[DFT-HSE06] NiBa3O4 (space group R-3): V/N = 18 Å^3/atom